Computed values

Si(100) (2×1) reconstructed surface with every dimer atom capped by one H, reaction Si-H* + Ru(tmm)(CO)3 → Si-Ru(CO)3(tmm·H)* (Ru(tmm)(CO)3 = tricarbonyl(trimethylenemethane)ruthenium) at a full inhibitor layer of butylphosphonic acid (bound by BuPO3H2 + H* → PC4H10O3* + H2; 5.1 per nm²), less one molecule per cell,, at a gas pressure of 10 Pa, in a 1.18 nm² simulation cell by transition-state theory on rev-vdW-DF2//r²SCAN+rVV10 (remark: not checked against measurements; a surface atom is drawn up, over an unknown barrier; from a constrained structure, not a true saddle; other bonds change too; the final products' energy is unknown; with estimated vibrations) -> lg(r_net / s⁻¹) per site, competing pathways excluded, T = 150 °C -60.9, lg(r_net / s⁻¹) per site, competing pathways excluded, T = 250 °C -49.1, lg(r_net / s⁻¹) per site, competing pathways excluded, T = 350 °C -41.1
a-Si3N4 surface bearing 4.3 NH2 groups and 4.3 NH groups per nm², reaction [C5H9O2]* + Ru(EtCp)2 → EtCp* + [C5H9O2]Ru(EtCp) (Ru(EtCp)2 = bis(ethylcyclopentadienyl)ruthenium) at a full inhibitor layer of pivalic acid (bound by tBuCOOH + NH2* → C5H9O2* + NH3; 3.4 per nm²), at a gas pressure of 10 Pa, in a 1.16 nm² simulation cell by transition-state theory on r²SCAN+rVV10 (remark: not checked against measurements; from a constrained structure, not a true saddle; its edge-sharing tetrahedra may be unusually reactive; one patch of a glass that a learned potential made; other bonds change too; the final products' energy is unknown; the slab has a lower form; with estimated vibrations) -> lg(r_net / s⁻¹) per site, competing pathways excluded, T = 150 °C -105.8, lg(r_net / s⁻¹) per site, competing pathways excluded, T = 250 °C -85.9, lg(r_net / s⁻¹) per site, competing pathways excluded, T = 350 °C -72.3
amorphous Al2O3 film surface with an areal OH density of 7.2/nm², reaction C2H3O2* + H2O → AcOH + OH* at a full inhibitor layer of acetic acid (bound by AcOH + OH* → C2H3O2* + H2O; 5.4 per nm²), at a gas pressure of 10 Pa, in a 1.11 nm² simulation cell by transition-state theory on ωB97M-V//r²SCAN+rVV10 (remark: r2SCAN+rVV10 missed its lab check on layers' densities and losses; a higher saddle may lie on the way; one patch of a glass that a learned potential made; the loss may only thin the layer; the slab has a lower form; the top comes before the co-reactant splits; with estimated vibrations) -> lg(r_net / s⁻¹) per site, competing pathways excluded, T = 150 °C -7.8, lg(r_net / s⁻¹) per site, competing pathways excluded, T = 250 °C -5.2, lg(r_net / s⁻¹) per site, competing pathways excluded, T = 350 °C -4.0, lg(r_net / s⁻¹) per site, competing pathways excluded, T = 450 °C -3.3
bare TiN(100), reaction Ru(tmm)(CO)3 → Ru(tmm)(CO)2* + CO* (Ru(tmm)(CO)3 = tricarbonyl(trimethylenemethane)ruthenium) at a full inhibitor layer of 1,2,4-triazole (bound by triazole → C2H2N3* + ½ H2; 5.6 per nm²), 1.78 nm² cell, gas at 10 Pa by transition-state theory on rev-vdW-DF2//r²SCAN+rVV10 (remark: not checked against measurements; from a constrained structure, not a true saddle; the final products' energy is unknown; with estimated vibrations) -> lg(r_net / s⁻¹) per site, competing pathways excluded, T = 150 °C -48.0, lg(r_net / s⁻¹) per site, competing pathways excluded, T = 250 °C -39.3, lg(r_net / s⁻¹) per site, competing pathways excluded, T = 350 °C -33.3
amorphous HfO2 film surface with an areal OH density of 6.7/nm², reaction O-H* + Hf(MeCp)2Me(OMe) → O-Hf(MeCp)2Me* + MeOH (Hf(MeCp)2Me(OMe) = methoxo(methyl)bis(methylcyclopentadienyl)hafnium) at a full inhibitor layer of bis(dimethylamino)dimethylsilane (bound by SiMe2(NMe2)2 + H* → SiC4H12N* + C2H7N; 1.7 per nm²), less one molecule per cell,, at a gas pressure of 10 Pa, in a 1.19 nm² simulation cell by transition-state theory on r²SCAN+rVV10 (remark: not checked against measurements; a spectator ligand has slipped on or left its metal; one patch of a glass that a learned potential made; with estimated vibrations) -> lg(r_net / s⁻¹) per site, competing pathways excluded, T = 150 °C -2.5, lg(r_net / s⁻¹) per site, competing pathways excluded, T = 250 °C -2.4, lg(r_net / s⁻¹) per site, competing pathways excluded, T = 350 °C -2.8
clean tungsten (110) surface, reaction [C2H3O2]* + Mo(NMe2)4 → NMe2* + [C2H3O2]Mo(NMe2)3* (Mo(NMe2)4 = tetrakis(dimethylamido)molybdenum) at a full inhibitor layer of acetic acid (bound by AcOH → C2H3O2* + ½ H2; 7.4 per nm²), less one molecule per cell,, at a gas pressure of 10 Pa, in a 1.48 nm² simulation cell by transition-state theory on optB88-vdW//r²SCAN+rVV10 (remark: not checked against measurements; a structure isn't fully relaxed; from a constrained structure, not a true saddle; the final products' energy is unknown; with estimated vibrations) -> lg(r_net / s⁻¹) per site, competing pathways excluded, T = 150 °C -78.1, lg(r_net / s⁻¹) per site, competing pathways excluded, T = 250 °C -64.4, lg(r_net / s⁻¹) per site, competing pathways excluded, T = 350 °C -55.0
amorphous SiO2 with 4.1 OH per nm², reaction O-H* + Si(OH)(OtBu)3 → O-Si(OH)(OtBu)2* + tBuOH (Si(OH)(OtBu)3 = tris(tert-butoxy)(hydroxy)silane), 1.45 nm² cell, gas at 10 Pa by transition-state theory on HSE06-D3(BJ)//r²SCAN+rVV10 (remark: r2SCAN+rVV10 missed its lab check on sticking probabilities; one patch of a glass that a learned potential made; the slab has a lower form; with estimated vibrations) -> lg(r_net / s⁻¹) per site, competing pathways excluded, T = 150 °C -6.3, lg(r_net / s⁻¹) per site, competing pathways excluded, T = 250 °C -3.8, lg(r_net / s⁻¹) per site, competing pathways excluded, T = 350 °C -3.8, lg(r_net / s⁻¹) per site, competing pathways excluded, T = 450 °C -3.9
wurtzite-type CoO(0001) surface with a bridging OH coverage of 5.7 nm⁻² (model of the native oxide of Co), reaction [C4H9S]* + Hf(NMe2)4 → NMe2* + [C4H9S]Hf(NMe2)3 (Hf(NMe2)4 = tetrakis(dimethylamido)hafnium) at a full inhibitor layer of butanethiol (bound by BuSH + OH* → C4H9S* + H2O; 5.7 per nm²), at a gas pressure of 10 Pa, in a 1.40 nm² simulation cell by transition-state theory on rev-vdW-DF2//r²SCAN+rVV10 (remark: not checked against measurements; from a constrained structure, not a true saddle; the final products' energy is unknown; this method nearly closes the oxide's gap; with estimated vibrations) -> lg(r_net / s⁻¹) per site, competing pathways excluded, T = 150 °C -101.3, lg(r_net / s⁻¹) per site, competing pathways excluded, T = 250 °C -82.9, lg(r_net / s⁻¹) per site, competing pathways excluded, T = 350 °C -70.5
bare Cu(111), reaction HfCpCl3 → HfCl3* + C5H5* (HfCpCl3 = trichloro(cyclopentadienyl)hafnium) at a full inhibitor layer of butanethiol (bound by BuSH → C4H9S* + ½ H2; 6.1 per nm²), 1.48 nm² cell, gas at 10 Pa by transition-state theory on rev-vdW-DF2//r²SCAN+rVV10 (remark: not checked against measurements; a surface atom is drawn up, over an unknown barrier; from a constrained structure, not a true saddle; its electronic state is in doubt; the final products' energy is unknown; with estimated vibrations) -> lg(r_net / s⁻¹) per site, competing pathways excluded, T = 150 °C -49.2, lg(r_net / s⁻¹) per site, competing pathways excluded, T = 250 °C -40.0, lg(r_net / s⁻¹) per site, competing pathways excluded, T = 350 °C -33.8
model native oxide of Mo: a-MoO3, 4.1 OH nm⁻², reaction O-H* + Hf(NMe2)4 → O-Hf(NMe2)3* + HNMe2 (Hf(NMe2)4 = tetrakis(dimethylamido)hafnium) at a full inhibitor layer of ethanol (bound by EtOH + OH* → C2H5O* + H2O; 3.4 per nm²), less one molecule per cell,, at a gas pressure of 10 Pa, in a 1.46 nm² simulation cell by transition-state theory on optB88-vdW//r²SCAN+rVV10 (remark: not checked against measurements; a structure isn't fully relaxed; from a constrained structure, not a true saddle; may be too low, as electrons probably enter the slab's coarsely sampled conduction band; one patch of a glass that a learned potential made; the true top may be higher; with estimated vibrations) -> lg(r_net / s⁻¹) per site, competing pathways excluded, T = 150 °C 4.1, lg(r_net / s⁻¹) per site, competing pathways excluded, T = 250 °C 4.1, lg(r_net / s⁻¹) per site, competing pathways excluded, T = 350 °C 4.0
bare C54 TiSi2(001) surface, reaction Hf(NMe2)4 → C8H23HfN4* + H* (by C-H scission; Hf(NMe2)4 = tetrakis(dimethylamido)hafnium) at a full inhibitor layer of butanethiol (bound by BuSH → C4H9S* + H*; 5.1 per nm²), at a gas pressure of 10 Pa, in a 1.57 nm² simulation cell by transition-state theory on r²SCAN+rVV10 (remark: not checked against measurements; a higher saddle may lie on the way; a product has no bond to the surface, and might desorb; an unconfirmed saddle; the slab has a lower form; with estimated vibrations) -> lg(r_net / s⁻¹) per site, competing pathways excluded, T = 150 °C -40.2, lg(r_net / s⁻¹) per site, competing pathways excluded, T = 250 °C -33.9, lg(r_net / s⁻¹) per site, competing pathways excluded, T = 350 °C -29.6
clean molybdenum (110) surface, reaction MoOCl4 → MoOCl3* + Cl* at a full inhibitor layer of butanal (bound by butanal → C4H7O* + ½ H2; 5.9 per nm²), at a gas pressure of 10 Pa, in a 1.54 nm² simulation cell by transition-state theory on r²SCAN+rVV10 (remark: not checked against measurements; an unconfirmed saddle; each molecule is taken to wait as the bound ion; the adsorbed precursor is ionized, so this holds only at about one per cell; the inhibitors move aside, over an unknown barrier; the product can fall back, so it assumes a further step that takes 1 s; with estimated vibrations) -> lg(r_net / s⁻¹) per site, competing pathways excluded, T = 250 °C -9.5, lg(r_net / s⁻¹) per site, competing pathways excluded, T = 400 °C -7.6, lg(r_net / s⁻¹) per site, competing pathways excluded, T = 550 °C -7.1
amorphous TiO2 film surface with an areal OH density of 4.1/nm², reaction Ru(tmm)(CO)3 → Ru(tmm)(CO)2* + CO (Ru(tmm)(CO)3 = tricarbonyl(trimethylenemethane)ruthenium) at a full inhibitor layer of aniline (bound by aniline + OH* → C6H6N* + H2O; 2.7 per nm²), at a gas pressure of 10 Pa, in a 1.46 nm² simulation cell by transition-state theory on optB88-vdW//r²SCAN+rVV10 (remark: not checked against measurements; from a constrained structure, not a true saddle; one patch of a glass that a learned potential made; with estimated vibrations) -> lg(r_net / s⁻¹) per site, competing pathways excluded, T = 150 °C -7.9, lg(r_net / s⁻¹) per site, competing pathways excluded, T = 250 °C -6.6, lg(r_net / s⁻¹) per site, competing pathways excluded, T = 350 °C -5.6
amorphous Si2N2O with 1.7 NH2, 3.4 OH and 3.4 NH per nm², reaction Ge2H6 → Ge2H5* + H* (with the H going to the surface's N or O, opening one of the surface's Si-N bonds), 1.18 nm² cell, gas at 10 Pa by transition-state theory on rev-vdW-DF2//r²SCAN+rVV10 (remark: this method missed its lab check on sticking probabilities; an unconfirmed saddle; its edge-sharing tetrahedra may be unusually reactive; one patch of a glass that a learned potential made; the product can fall back, so it assumes a further step that takes 1 s; the saddle may be that of another motion; the slab has a lower form; with estimated vibrations) -> lg(r_net / s⁻¹) per site, competing pathways excluded, T = 150 °C -14.7, lg(r_net / s⁻¹) per site, competing pathways excluded, T = 250 °C -14.3, lg(r_net / s⁻¹) per site, competing pathways excluded, T = 350 °C -14.0, lg(r_net / s⁻¹) per site, competing pathways excluded, T = 450 °C -13.8
bare Pt(111), reaction RuCpEt(CO)2 → Ru(C5H5)Et(CO)* + CO* (RuCpEt(CO)2 = dicarbonyl(cyclopentadienyl)(ethyl)ruthenium), 1.07 nm² cell, gas at 10 Pa by transition-state theory on r²SCAN+rVV10 (remark: this method missed its lab check on sticking probabilities; its electronic state is in doubt) -> lg(r_net / s⁻¹) per site, competing pathways excluded, T = 150 °C 4.2, lg(r_net / s⁻¹) per site, competing pathways excluded, T = 250 °C 4.1, lg(r_net / s⁻¹) per site, competing pathways excluded, T = 350 °C 4.0, lg(r_net / s⁻¹) per site, competing pathways excluded, T = 450 °C 3.7
hydroxylated ZrO2(-111) in the monoclinic phase, with 4.5 bridging OH/nm², reaction MoCl5 → MoCl4* + Cl* at a full inhibitor layer of trimethoxy(propyl)silane (bound by Si(nPr)(OMe)3 + H* → SiC5H13O2* + CH4O; 2.3 per nm²), at a gas pressure of 10 Pa, in a 1.33 nm² simulation cell by transition-state theory on optB88-vdW//r²SCAN+rVV10 (remark: not checked against measurements; a higher saddle may lie on the way; a surface atom is drawn up, over an unknown barrier; from a constrained structure, not a true saddle; other bonds change too; with estimated vibrations) -> lg(r_net / s⁻¹) per site, competing pathways excluded, T = 250 °C -23.3, lg(r_net / s⁻¹) per site, competing pathways excluded, T = 400 °C -18.2, lg(r_net / s⁻¹) per site, competing pathways excluded, T = 550 °C -15.0